MnPtCu2 (P4/mmm), at 5 GPa | mTASK | electronic DOS in a window of about ±0.2 eV centered on the Fermi energy: 0.179 states/eV per atom | average band velocity magnitude at EF: 8.702 10⁵ m/s | electron spin polarization in an energy window around EF: -5.80 % | largest local magnetic moment (spin contribution): 4.298 μB
bismuth diselenide (C2/m), -2.4% uniaxial strain parallel to [010] | rev-vdW-DF2 | hole conductivity effective mass (directional harmonic mean): 0.220 m_0 | energy relative to the unstrained structure: 2.852 meV atom⁻¹ | applied uniaxial stress (σ > 0 for tension): -1.363 GPa
Sc2SeTe2 (R-3m) | DFT-LDA | mean atomic volume: 25.4 Å³/atom
Ti3NiS6 (R-3), +3% axial strain along [1-100] at fixed cross-section | r²SCAN | electronic DOS in a window of about ±0.2 eV centered on the Fermi energy: 0.355 states/eV per atom | energy relative to the unstrained structure: 7.142 meV atom⁻¹ | applied uniaxial stress (σ > 0 for tension): 4.719 GPa
ScSiSe3 (P-31m) | rVV10 | B0: 32 GPa
Ca5Cd4Sn (P4/mmm), cell parameters taken from Ca5In4Sn | r²SCAN | electronic DOS in a window of about ±0.2 eV centered on the Fermi energy: 0.591 states/eV per atom
MgLi3 (Pm-3m), cell parameters taken from MgGa3 | DFT-LDA (remark: doubtful) | average band velocity magnitude at EF: 7.576 10⁵ m/s
Nb2W2CN2 (C2), Imm2 configuration | GGA-PBEsol | mean atomic volume: 11.4 Å³/atom
Ca5Mn5O13 (P4/m) | HSE (remark: not the ground state) | net spin moment: 0.83 Bohr magnetons per atom
Sc4CoCu3 (P4/mmm), biaxial ε∥ = -2.4%, (001) plane | GGA-PBEsol (remark: doubtful) | net spin moment: 0.03 Bohr magnetons per atom
Cd2Zn3SSe4 (R3m) | HSE | computed direct gap Eg,dir: 1.838 eV
TiZr3S4Se4 (P3m1), +0.5% uniaxial strain along [1-100] | vdW-DF | computed direct gap Eg,dir: 0.413 eV
CaOF (C2/m), +2.4% biaxial strain in the (001) plane | GGA-PBEsol | CBM effective mass: 1.26 m_0
Ti3Co2Si3 (Cmcm), -1.2% uniaxial strain along [010] | r²SCAN | mean atomic volume: 13.4 Å³/atom
RbAsF4 (C2) | GGA-PBEsol (remark: without LO-TO splitting) | highest-frequency Γ mode without LO–TO splitting: 596 1/cm
Ir3Te4 (R-3m), biaxial ε∥ = +0.8%, (11-20) plane | r²SCAN | lattice constant c: 36.78 Å | crystal density: 10.70 g cm⁻³ | average nearest-neighbour interatomic distance: 2.631 Å | shortest bond length from Te to its first coordination sphere: 2.666 Å | d_max from Te to its first coordination shell: 2.702 Å | εzz (z normal to the (11-20) plane): -0.672 %